Calculated properties

rhombohedral V₂Mo₃ (space group R3̄m, No. 166) by r²SCAN -> modulus of rigidity (G) 91.1 GPa, elastic modulus (E) 243 GPa, lateral contraction ratio ν 0.33, theoretical density 8.86 g/cm³, inverse volume compressibility 243 GPa, Ranganathan–Ostoja-Starzewski anisotropy index 0.67
monoclinic Sr₃BiP (space group P2₁/c, No. 14) by r2SCAN + spin-orbit coupling -> SOC-induced valence-band spin splitting 0.00 meV, spin-splitting parameter α of the valence band 0.00 eV Å, conduction band spin-splitting energy 0.00 meV, linear spin-splitting coefficient of the conduction band 0.00 eV Å
YVSe4 (space group P-1) by r2SCAN+rVV10 -> elastic tensor component C44 5.9 GPa, elastic tensor component C55 7.0 GPa, elastic tensor component C66 11.7 GPa, elastic tensor component C14 1.5 GPa, elastic tensor component C15 -2.6 GPa, elastic tensor component C16 -6.8 GPa
monoclinic Ba₆Sb₂AsI₃ (space group C2/m, No. 12) by r2SCAN+rVV10 -> abs(C_Q) for As 22.9 MHz, frequency of the uppermost As NQR line 11.4 MHz
MgIrCl6 (space group C2) by r2SCAN+rVV10 -> net magnetization 0.12 Bohr magnetons per atom
rhombohedral Ti₃Nb₃Sb₂ (space group R32, No. 155) by r²SCAN -> ρλ figure of merit along the worst transport axis 13.4 ×10⁻¹⁶ Ω m²
trigonal KMnOsO₆ (space group P312, No. 149) by r²SCAN -> mean atoms-in-molecules (AIM) basin volume for K 20.7 Å3, mean atoms-in-molecules (AIM) basin volume for Mn 6.6 Å3, mean atoms-in-molecules (AIM) basin volume for Os 9.7 Å3, mean atoms-in-molecules (AIM) basin volume for O 15.1 Å3
monoclinic La₄Rh₂Sn (space group Cc, No. 9) by r²SCAN -> mean atomic volume 28.4 Å3/atom